| compound | symmetry | case | functional | result |
|---|---|---|---|---|
| SiSn | Cm, no. 8 | - | HSE06 | volume per atom 26.8 Å³ per atom |
| Zn3CdSn8 | Pm-3m | - | PBEsol | heat of formation 0.06 eV/atom |
| YAgS2 | P2/m, no. 10 | - | PET-OMat-S (machine-learned potential) | heat of formation -1.35 eV/atom |
| trigonal silver dicyanamide (AgC2N3) | - | +3% uniaxial strain along [1-100], other dimensions held | HSE06 | calculated minimum direct band gap 4.740 eV |